First-principles data

AsCl3 (space group R-3), at 1 GPa by r2SCAN+D3(BJ) -> lattice parameter along the a axis 6.290 Å, lattice parameter c 18.71 Å, theoretical density 2.817 g/cm3, mean nearest-neighbor separation 2.208 Å